Y8ZnSe4S3 (R-3m) by r²SCAN -> R at λ = 450 nm 27 %, R at λ = 550 nm 42 %, R at λ = 633 nm 50 %, R at λ = 650 nm 51 %
Ba4Bi3O10 (I4/mmm) by r²SCAN -> R at λ = 450 nm 14 %, R at λ = 550 nm 7 %, R at λ = 633 nm 2 %, R at λ = 650 nm 1 %
Y4Mg3Fe (P4/mmm) by r²SCAN -> R at λ = 450 nm 53 %, R at λ = 550 nm 48 %, R at λ = 633 nm 50 %, R at λ = 650 nm 52 %
L12 TiAl3 (Pm-3m) by r²SCAN -> R at λ = 450 nm 45 %, R at λ = 550 nm 49 %, R at λ = 633 nm 44 %, R at λ = 650 nm 43 %